First-principles data

| compound | space group | case | method | remark | result | lab value |
|---|---|---|---|---|---|---|
| rock-salt indium nitride | - | +3% uniaxial strain along [110] | optB88-vdW | - | lowest zone-centre optic mode frequency (negative when imaginary) 198.8 cm-1 | - |
| AlGaLi2Se4 | I-42m | - | r²SCAN | - | lowest zone-centre optic mode frequency (negative when imaginary) 85.78 cm-1 | - |
| CrMn2Ni | Fm-3m | +1.2% biaxial strain in the (001) plane | optPBE-vdW | doubtful | lowest zone-centre optic mode frequency (negative when imaginary) 202.5 cm-1 | - |
| C2Lu2Mg | P-3m1 | - | GGA-PBEsol | - | lowest zone-centre optic mode frequency (negative when imaginary) 145.2 cm-1 | - |
| Au2MgSe3SnTe | Cm | - | PET-OMat-S (machine-learned potential) | - | lowest zone-centre optic mode frequency (negative when imaginary) -28.94 cm-1 | - |
| BPSi2 | I-42d | at 4 GPa | r²SCAN | - | lowest zone-centre optic mode frequency (negative when imaginary) 215.3 cm-1; isotropic average of the lattice thermal conductivity tensor at 300 K 179.9 W m-1 K-1; κph(300 K) perpendicular to the c axis 179.0 W m-1 K-1; lattice thermal conductivity parallel to c (300 K) 181.7 W m-1 K-1; directionally averaged lattice thermal conductivity at 300 K without isotope scattering 193.2 W m-1 K-1 | - |
| Cu2LaPt | R3m | on the lattice of LaNiCu2 | r²SCAN | - | lowest zone-centre optic mode frequency (negative when imaginary) 89.99 cm-1 | - |
| AlInMo2O8 | P-3m1 | +1% biaxial strain in the (0001) plane | r²SCAN | - | lowest zone-centre optic mode frequency (negative when imaginary) 32.44 cm-1; average ε∞ 3.483; direction-averaged n(0) 1.866; optical birefringence (extraordinary minus ordinary) -0.098 | - |
| AlGa2La | P-3m1 | - | PET-MAD-S 1.6 (machine-learned potential) | - | lowest zone-centre optic mode frequency (negative when imaginary) 14.23 cm-1 | - |
| Au2BrCs3 | Immm | at 3 GPa | GGA-PBEsol | - | lowest zone-centre optic mode frequency (negative when imaginary) 14.10 cm-1 | - |
| Al4As4InSb | Imm2 | - | r²SCAN | - | lowest zone-centre optic mode frequency (negative when imaginary) 54.60 cm-1 | - |
| Cs2F6InLi | P-3m1 | - | PET-OMAD-S (machine-learned potential) | - | lowest zone-centre optic mode frequency (negative when imaginary) 39.21 cm-1 | - |
| C3SiTaV | P3m1 | - | PET-OMat-S (machine-learned potential) | - | lowest zone-centre optic mode frequency (negative when imaginary) 81.75 cm-1 | - |
| HgS2Te4Zn5 | P3m1 | - | Stillinger-Weber (force field) | - | lowest zone-centre optic mode frequency (negative when imaginary) 28.80 cm-1 | - |
| Pd4Se | P-42_1c | -1% biaxial strain in the (001) plane | GGA-PBEsol | - | lowest zone-centre optic mode frequency (negative when imaginary) 69.56 cm-1 | - |
| HgZn4S2Se3 | R3m | - | GGA-PBEsol | - | lowest zone-centre optic mode frequency (negative when imaginary) 26.12 cm-1 | - |
| ClFILa | R3m | +1.5% biaxial strain in the (0001) plane | r²SCAN+D3(BJ) | - | lowest zone-centre optic mode frequency (negative when imaginary) 77.83 cm-1 | - |
| scheelite-type yttrium orthovanadate | I4_1/a | - | r²SCAN | - | lowest zone-centre optic mode frequency (negative when imaginary) 151.8 cm-1; average ε∞ 4.598; direction-averaged n(0) 2.144; optical birefringence (extraordinary minus ordinary) -0.093 | YVO4 (tetragonal, I41/amd): size of the birefringence 0.23 (single crystal, at 589 nm); YVO4 (zircon type, I41/amd): refractive index 1.98 (at 589 nm, synthetic) |
| BaIn3Mg | I-4m2 | - | GGA-PBEsol | - | lowest zone-centre optic mode frequency (negative when imaginary) 46.57 cm-1 | - |
| C2NbW2Zr | Pm | - | GGA-PBEsol | - | lowest zone-centre optic mode frequency (negative when imaginary) 122.4 cm-1; electron-phonon coupling constant λ 0.380; electronic MFP λe (T = 300 K) 7.146 nm | - |
| Al4CO4 | Cmc21 | +0.5% biaxial strain in the (001) plane | GGA-PBEsol | - | lowest zone-centre optic mode frequency (negative when imaginary) 151.4 cm-1; average ε∞ 3.364; direction-averaged n(0) 1.834 | unstrained Al4CO4 (orthorhombic): refractive index 2.01 (at 589 nm, greatest principal value) |
| AlHf2N MAX phase | - | - | r²SCAN | - | lowest zone-centre optic mode frequency (negative when imaginary) 60.34 cm-1 | - |
| CdH6IrNa | F-43m | at 2.5 GPa | PET-OMat-S (machine-learned potential) | - | lowest zone-centre optic mode frequency (negative when imaginary) 69.43 cm-1 | - |
| AuCaMnSi2 | I-4m2 | - | MACE-MPA-0 (machine-learned potential) | - | lowest zone-centre optic mode frequency (negative when imaginary) 99.60 cm-1 | - |